DFT results

When Mg6Sb2PAs [C2/m] is calculated with DFT (PBE) (remark: doubtful: it includes the strain energy of another functional's geometry), the energy of mixing from Mg6P3As and Mg6Sb3As in the R-3m structure is 3.569 meV/atom.